Task: estimate the DFT (LDA) result for rock-salt-structured MgO with Mg-site Be substitution (3 in 16 f.u.) (energetically preferred among the configurations studied, no residual stress, space group No. 8 (Cm), a ≤ b ≤ c (pseudocubic), monodomain at 0 K with strain held fixed) (remark: not checked against measurements; r2SCAN+rVV10 misses the rise in permittivity seen in real (Be,Mg)O films).
Answer: a-axis large-signal dielectric constant κ for a ±1 MV/cm field swing 9.18, polarization change ΔP along a under an applied field of 1 MV/cm 0.72 μC cm⁻² and stored energy density ∫E dP from 0 to 1 MV/cm along a 0.36 J/cm³

Task: estimate the PBEsol ΔSCF on r2SCAN+rVV10 geometries result for a surface Co atom (bonded to 9 Co, and to C of the adsorbate; level with the adsorbate-free surface's top heavy atom; one of 3 alike) beside reacted SiMe3Cl (split into C2H6Si (on Co), CH3 (on Co) and Cl (on Co)) on bare Co(0001) (coverage 1.19 per nm²) (remark: its lab check passed, but had no case like this; its calibration, in a metal, may not carry over; other products may be lower; about the mean of a spin-split line).
Answer: cobalt 2p3/2 electron binding energy below the Fermi level after calibration against a single experimental peak 778.21 eV

Q: What does transition-state theory on optB88-vdW//r2SCAN+rVV10 give for the reaction Mo(NtBu)2(NMe2)2 → Mo(NtBu)(NMe2)2* + NtBu* (Mo(NtBu)2(NMe2)2 = bis(tert-butylimido)bis(dimethylamido)molybdenum) at a full inhibitor layer of ethanol (bound by EtOH → C2H5O* + ½ H2; 6.7 per nm²), less one molecule per cell, on W(110) (clean surface) (lateral cell area 1.48 nm², under 10 Pa of gas) (remark: not checked against measurements; from a constrained structure, not a true saddle; its electronic state is in doubt; the reference layer relaxed to a lower form; with estimated vibrations)?
A: The log10 of the rate constant from the adsorbed state in s⁻¹ at 250 °C is -48.0.

Task: estimate the scalar-relativistic CCSD(T) result for an isolated pair of neutral Y and Ta atoms (lowest electronic state found, spin-unrestricted) (remark: unlike r2SCAN's).
Answer: number of spin-up minus spin-down electrons with the atoms 0.9 Å apart 0.00, number of spin-up minus spin-down electrons with the atoms 1.4 Å apart 2, number of spin-up minus spin-down electrons with the atoms 1.5 Å apart 2, number of spin-up minus spin-down electrons with the atoms 1.6 Å apart 2 and number of spin-up minus spin-down electrons with the atoms 1.8 Å apart 2

Q: What does HSE06-D3(BJ)//r2SCAN+rVV10 give for the reaction As4(g) → As4* (adsorption of a growth species) on InP(001)-(2×2):H (one H on each dimer, 1.39 nm² cell) (remark: its k-points omit Γ, so the gap may be too wide)?
A: The theoretical gap of the thin slab with its surface states (before adsorption) is 1.90 eV, the highest occupied level of the slab (before adsorption, relative to vacuum) is -5.30 eV, the lowest unoccupied level of the slab (before adsorption, relative to vacuum) is -3.40 eV, the theoretical gap of the thin slab with its surface states (with the molecule adsorbed) is 1.90 eV, the highest occupied level of the slab (with the molecule adsorbed, relative to vacuum) is -5.12 eV and the lowest unoccupied level of the slab (with the molecule adsorbed, relative to vacuum) is -3.22 eV.

Q: What does DFT-r2SCAN give for an O atom (bonded to 2 Ga and 1 Zn; 3.02 Å from the defect) at an O vacancy holding two H (charge 0; as two H on metals; the missing O was bonded to 2 Ga and 1 Zn; nearest metals Ga at 1.9 Å, Ga at 2.0 Å, Zn at 2.2 Å, Ga at 3.1 Å and Ga at 3.2 Å) in In-Ga-Zn oxide (amorphous, 1:3:2 metal atomic ratio) (remark: not checked against measurements; a learned potential made the glass; with the core hole its sign may differ)?
A: The initial-state chemical shift of the O 1s binding energy from its mean in the defect-free film is -0.19 eV and the initial-state chemical shift of the O 1s XPS binding energy from the same atom's defect-free value is 0.09 eV.

Task: estimate the r2SCAN+rVV10//rev-vdW-DF2 result for CH2CHCCH adsorbed on Ru(10-11) (remark: the same calculation in rev-vdW-DF2 missed its lab check).
Answer: binding energy to the surface (negative if bound) -4.65 eV and formation energy referenced to gas-phase CH4 and H2 2.98 eV

Task: estimate the ωB97M-V//PBE0-D3(BJ) result for the gas-phase reaction AlH3(N(CH3)3) → AlH3 + N(CH3)3 (remark: this method missed its lab check).
Answer: enthalpy of reaction at 298 K 136.2 kJ/mol

Task: estimate the r2SCAN+rVV10//rev-vdW-DF2 result for the elementary step CHCC* + * → CH* + C2* on Cu(111) (remark: the same calculation in rev-vdW-DF2 missed its lab check).
Answer: energy barrier for the surface reaction from the adsorbed initial state 1.73 eV

Task: estimate the ωB97M-V//ωB97X-D3(BJ) result for gaseous MgCp(NHMe) (name: (cyclopentadienyl)(methylamido)magnesium) (remark: the ion is at best metastable).
Answer: Mg 3s character of the excess-electron orbital in the relaxed anion 52 %, contribution from outside the free atoms' occupied shells to the extra electron's orbital in the optimised anion 37 % and excess-electron orbital RMS radius (optimised anion) 3.0 angstrom

Q: What does DD-PBE0 on HSE06 geometries give for a Zr substitutional on Si adjacent to a vacancy on the Si sublattice (Zr_Si–V_Si) in quartz (SiO2) (#154) (charge -1, spin 1/2, about C1 symmetry, nucleus: O with 1 O at 1.32 Å and 1 Zr at 2.42 Å, part of the defect and with the most spin)?
A: The ¹⁷O isotropic hyperfine coupling constant is -71.8 MHz, the axial component of the ¹⁷O hyperfine tensor, (A∥ − A_iso)/2 is -120 MHz, the e²qQ/h for ¹⁷O is 18.5 MHz and the spin density integrated over the atom's Voronoi cell is 0.700 electrons.

Task: estimate the ωB97M-V//ωB97X-D3(BJ) result for gaseous AsH2(OSiMe3) (name: (trimethylsiloxy)arsine).
Answer: E(cation//cation) − E(cation//neutral) -0.96 eV

Task: estimate the DFT-r2SCAN result for an In atom (bonded to 4 O and 1 H; to 5 O without the defect; 1.87 Å from the defect) at an O vacancy holding two H (charge 0; as two H on metals; the missing O was bonded to 2 In and 2 Zn; nearest metals In at 2.1 Å, Zn at 2.2 Å, Zn at 2.3 Å, In at 2.3 Å and Zn at 3.3 Å) in amorphous oxide of In and Zn in the atomic ratio 2:1 (remark: such values missed their lab check, which had only other elements; a learned potential made the glass).
Answer: nuclear quadrupole interaction constant C_Q(¹¹⁵In) 297 MHz and electric field gradient asymmetry parameter 0.58

Q: What does TASK give for H_i near the amorphous SiO2/amorphous InGaZnO4 interface, model 2 (distance to interface 1 = 3.1 Å, in a-InGaZnO4, CN(O) = 1 at q = +1, CN(Zn) = 1 at q = -1) (remark: one site in one model; shallow levels aren't counted)?
A: The stable charge q between the valence and conduction band edges of a-InGaZnO4 is 1 e.

Task: estimate the r2SCAN on HSE06 geometries result for Ni in an interstitial position (Ni_i) in wurtzite GaN (#186) (defect charge +2, total spin 1, approximate point group C3v).
Answer: total spin population on the Ga atoms 0.06 electrons, total spin population on the N atoms 0.53 electrons and total spin population on the Ni atoms 1.41 electrons

Q: What does r2SCAN molecular dynamics give for one impact of a neutral 6.8 eV Xe atom on adsorbate-free Pt(111) (45° off-normal incidence, aimed along a line 1.61 Å from one top-layer Pt atom and 0.84 Å from another, substrate temperature 0 K, depths relative to the highest substrate atom, negative above it) (remark: one trajectory, not a mean)?
A: The distance between the projectile and the closest atom at time 135.5 fs is 2.62 angstrom, the distance between the projectile and the closest atom at time 186.9 fs is 2.75 angstrom, the distance between the projectile and the closest atom at time 236.4 fs is 3.36 angstrom, the distance between the projectile and the closest atom at time 310.3 fs is 4.17 angstrom and the distance between the projectile and the closest atom at time 359.8 fs is 4.63 angstrom.

Q: What does DFT-HSE06 give for an O vacancy near the interface of SiO2 on Si0.75Ge0.25(001) at the in-plane lattice constant of Si (2.7 Å from interface 1 in a-SiO2, coordinated by 2 Si) (remark: one site in one model)?
A: The total spin magnetisation in charge state +1 is 1 Bohr magnetons, the shortest Si–Si internuclear distance across the vacancy with defect charge q = +1 is 4.34 angstrom and the Hirshfeld spin population of the most spin-polarized atom, Si, charge state +1 is 0.68 Bohr magnetons.

Q: What does transition-state theory on ωB97M(2)//PBE0-D3(BJ) give for the gas-phase reaction Mg(iPr-amd)2 + NH3 → Mg(NH2)(iPr-amd) + HiPr-amd (iPr-amd: N,N'-diisopropylacetamidinato) (remark: not checked against measurements; the saddle lies below the separated products; the reactants first form a complex; the barrier from the reactants' complex may be much higher)?
A: The lg(k′/s⁻¹) at 200 °C and 100 Pa coreactant partial pressure, pseudo-first-order is -2.9, the lg(k′/s⁻¹) at 300 °C and 100 Pa coreactant partial pressure, pseudo-first-order is -0.5 and the lg(k′/s⁻¹) at 400 °C and 100 Pa coreactant partial pressure, pseudo-first-order is 1.2.

Q: What does DFT (LDA) give for Pca2₁ Hf0.5Zr0.5O2 with 3.12% Mg on cation sites, compensated by vacancies on 1.56% of O sites (coherently strained (111) film, +1% biaxial, disorder represented by one Zr16Hf15MgO63 quasirandom cell, single ferroelectric domain, 1-axis long, 3-axis parallel to the fluorite-referenced polarization) (remark: not checked against measurements)?
A: The effective d33 of a film clamped by its substrate, along the film normal is -0.27 pm/V.

Task: estimate the ωB97M-V with measured sublimation enthalpies and rev-vdW-DF2's formation energy of the solid result for the reaction 1/2 [CoCl2]2(g) + Si3H8(g) → CoSi2(s) + SiCl2(g) + 4 H2(g) (remark: this method missed its lab check).
Answer: reaction enthalpy ΔH at T = 298 K -2.44 eV

Q: What does r2SCAN+rVV10 give for the reaction SiH3(NiPr2) → SiH2(NiPr2)* + H* (SiH3(NiPr2) = (diisopropylamino)silane) at a full inhibitor layer of aniline (bound by aniline → C6H6N* + ½ H2; 2.6 per nm²) on Mo(110) (clean surface) (1.54 nm² of surface per supercell) (remark: not checked against measurements; a product has no bond to the surface, and might desorb; other bonds change too)?
A: The reaction energy from the separated reactants to the adsorbed products is -1.12 eV.

Q: What does one-shot HSE06 on r2SCAN+rVV10 orbitals and geometries give for a slab model of the monoclinic ZrO2 (001) surface (P21/c, free-standing, 6 cation layers) (2 H2O(ads) per side per cell, cell area 27 Å²) (remark: not checked against measurements; sensitive to the arrangement of H; the k-mesh can miss a band edge)?
A: The electron affinity (EA) based on the bulk conduction band edge, averaged over the top and bottom surfaces is 1.81 eV.

Q: What does r2SCAN+rVV10 give for MeOH adsorbed on hydroxylated bixbyite Y2O3(111), with 3.1 bridging OH per nm² (non-dissociative adsorption, θ = 0.52 nm⁻²) (remark: a bond of the surface opens)?
A: The net Bader charge of the adsorbate is -0.06 e and the adsorption-induced vacuum level shift is -0.02 eV.

Q: What does DFT-HSE06 give for BaPd2As2 (#139) (r2SCAN-relaxed structure)?
A: The ρ₀λ product along a (constant mean free path approximation) is 14.4 ×10⁻¹⁶ Ω m², the c-axis ρ₀λ figure of merit in the constant-mean-free-path approximation is 40.1 ×10⁻¹⁶ Ω m² and the ratio λ/⟨σ⟩ of mean free path to direction-averaged conductivity (constant λ) is 18.3 ×10⁻¹⁶ Ω m².

Task: estimate the RPBE//r2SCAN+rVV10 result for the ligand transfer F* + AlH(CH3)2 → H* + AlF(CH3)2, which hands H to a top Hf atom (originally bonded to 5 F and 1 O) on amorphous HfO2 with 6.7 F/nm² (periodic surface cell, 1.19 nm² in area) (remark: not checked against measurements; one patch of a glass that a learned potential made; the surface is metastable, as it has a lower form).
Answer: adsorption energy of the reactant in the initial state, negative when bound -1.03 eV, energy of the separated products relative to the separated reactants 0.25 eV, energy of the adsorbed product state with respect to the separated reactants -0.44 eV and ΔE_des of the gaseous product 0.69 eV

Q: What does CCSD(T)//ωB97X-D3(BJ) give for dissociative electron ionisation of an isolated SbCl2I molecule giving neutral SbClI, Cl⁺ and 2 outgoing electrons (remark: not checked against measurements)?
A: The thermochemical threshold E_th(0 K) is 16.16 eV.

Task: estimate the scalar-relativistic MP2 result for a single gas-phase pair of neutral Ti and Ir atoms (lowest state identified, atoms colliding head-on, vs. initial relative kinetic energy) (remark: not checked against measurements; lacks spin-orbit coupling, which matters here; far from CCSD(T), as second order isn't enough).
Answer: minimum approach distance at an energy of 1 eV 1.478 angstrom, minimum approach distance at an energy of 3 eV 1.450 angstrom, minimum approach distance at an energy of 10 eV 1.375 angstrom and minimum approach distance at an energy of 30 eV 1.247 angstrom

Task: estimate the r2SCAN-D4//ωB97X-D3(BJ) result for the gas-phase reaction HfCpCl3 + HOSiH2OSiH2OH → Hf(OSiH2OSiH2OH)CpCl2 + HCl (second reactant: a molecular model of a pair of neighbouring silanols; surface modeled: silica) (remark: not checked against measurements; the saddle lies below the separated products; a proton relay through the neighboring OH wasn't searched, and can be far lower; another of the model's groups binds in the highest saddle, which may lie too low).
Answer: singlet TS enthalpy relative to isolated reactants (T = 298 K) -36.9 kJ/mol

Task: estimate the r2SCAN+rVV10 result for monoclinic (P21/c) HfO2 with Gd on 6.25% of the cation sites and compensating vacancies on 1.56% of the O sites (clamped to the polar phase's (001) plane at +2% biaxial strain, in its own lowest orientation, one quasi-random Hf30Gd2O63 cell).
Answer: mean Born charge of gadolinium 3.94 e, mean Born charge of hafnium 5.11 e and mean Born charge of oxygen -2.56 e

Task: estimate the ωB97M-V//ωB97X-D3(BJ) result for the gas-phase reaction CH3C(O)OH + cyclo[CH2SiH2CH2SiH2] → CH3SiH2CH2SiH2OC(CH3)O (second reactant: a molecular model of a carbosilane ring of two Si; surface modeled: a low-k organosilicate) (remark: not checked against measurements).
Answer: singlet TS enthalpy relative to isolated reactants (T = 298 K) 96.3 kJ/mol

Q: What does optB88-vdW//r2SCAN+rVV10 give for tricarbonyl(cycloheptatriene)molybdenum adsorbed on OH/NH-covered β-Si3N4(0001), with 6.0 OH nm⁻² and 6.0 NH nm⁻² (1.50 nm² of surface per supercell) (remark: not checked against measurements; the slab has a lower form)?
A: The molecular E_ads, negative for exothermic adsorption is -0.91 eV.

Q: What does scalar-relativistic PBE0 give for a single gas-phase pair of neutral Li and C atoms (lowest state identified, atoms colliding head-on, vs. initial relative kinetic energy) (remark: not checked against measurements)?
A: The minimum approach distance at an energy of 1000 eV is 0.1349 angstrom and the minimum approach distance at an energy of 3000 eV is 0.0615 angstrom.